DFT results

Q: What does SCAN+rVV10 give for the (010) surface of Ba2SeTe [Pmmn] (10.2 Å film)?
A: The electron affinity is 2.34 eV.

Task: estimate the PBEsol result for the (001) facet of GdFeO3-type BiRhO3 (slab thickness = 5.3 Å).
Answer: electron affinity 3.94 eV

Task: estimate the r2SCAN result for the (10-11) surface of HfPt2O6 [P-31m] (12.5 Å film).
Answer: electron affinity 5.67 eV

Task: estimate the HSE12 result for a (11-20)-oriented slab of MgCu2Se2 (thickness t ≈ 8 Å (ordered-cell indices), Te substitution at the outermost Se sites).
Answer: electron affinity 3.28 eV

Task: estimate the HSE06 result for the (110) facet of orthorhombic Fr2Ni3S4 [#69] (slab thickness = 10.1 Å).
Answer: electron affinity 2.99 eV

Q: What does LDA give for a two-dimensional (2D) nanosheet of monoclinic Sb4S2SeTe3 [#8] (thickness of 2 layers) (remark: doubtful)?
A: The electron affinity is 5.86 eV.

Task: estimate the PBEsol result for a two-dimensional (2D) nanosheet of Pt3TeSe5 (remark: doubtful).
Answer: electron affinity 4.41 eV

Task: estimate the rVV10 result for a sheet of InSbSe3 [P3m1] (1 layer) (remark: doubtful).
Answer: electron affinity 4.89 eV